Simulation summary

[PET-OMAD-S (machine-learned potential)] monoclinic In5AlN6 in Cm, monoclinic, uniaxially strained by +2.25% along [100]: strain energy = 3.624 meV atom⁻¹, applied uniaxial stress (σ > 0 for tension) = 3.552 GPa